Calculated properties

HfP2Si2Ta (P4mm) was studied in GGA-PBEsol (remark: without LO-TO splitting), where its highest phonon wavenumber at q = 0 (without LO–TO splitting) equals 437 cm-1. intermetallic RhPdCuAl (F-43m) ((111)-plane biaxial strain: +1%) was studied in PET-OMAD-S (machine-learned potential) (remark: without LO-TO splitting), where its highest phonon wavenumber at q = 0 (without LO–TO splitting) equals 294 cm-1.